Calculated properties

[DFT-r2SCAN] Cl solute atom in the Σ9 (114)/[1-10] symmetric tilt GB of face-centred cubic Ir, on an Ir site at a distance of 2.5 Å from the grain boundary plane, 1 solute atom per 1.25 nm² of boundary (remark: this method missed its lab check): segregation energy relative to a substitutional site in bulk Ir (negative = favorable segregation) = -1.79 eV
[DFT-r2SCAN] Th at the Ir(111)/β-Si3N4(0001) coincidence interface, Ir-site substitutional solute 0.9 Å off the interface plane, 1 solute per 1.60 nm², 25:3 surface-cell ratio, 30° in-plane rotation, Si3N4 under 3.2% and 3.2% strain (remark: not checked against measurements; an idealized interface, with no sites tried inside the Si3N4): segregation energy relative to a substitutional site in bulk Ir (negative = favorable segregation) = -4.10 eV
[RPBE] S at the coincidence interface of Ir(111) with TiN(001), one solute atom per 1.02 nm², matched at 16:11 surface cells, rotated by 4.3°, TiN strained by 3.6% and 0.3% (remark: not checked against measurements; an idealized interface, with no sites tried inside the TiN): minimum segregation energy over all sites, relative to a substitutional site in bulk Ir (negative if bound) = -1.35 eV
[DFT-PBEsol] O at the coincidence interface of Ir(111) with O-terminated α-quartz SiO2(0001), 1 solute per 0.83 nm², 13:4 surface unit cell match, twist angle 13.9°, SiO2 strain -0.4% and -0.4% (remark: not checked against measurements; an idealized interface, with no sites tried inside the SiO2; the partner has distorted): minimum segregation energy over all sites, relative to a substitutional site in bulk Ir (negative if bound) = -3.05 eV
[RPBE] fluorine segregated at the Ir(111)∥Ti(0001) coincidence interface, interfacial solute density of one atom per 1.02 nm², 16:13 surface cells in coincidence at 13.9°, titanium layer strained by 2.7% and 2.7% (remark: not checked against measurements; an idealized interface, with no sites tried inside the Ti; the interface's composition is only metastable; a lower structure may exist; a lower, rearranged form isn't counted): minimum segregation energy over all sites, relative to a substitutional site in bulk Ir (negative if bound) = -5.15 eV